Calculations on LaTi2Fe9 in R-3m with r²SCAN yield a states at the Fermi level of 0.56 per eV per atom.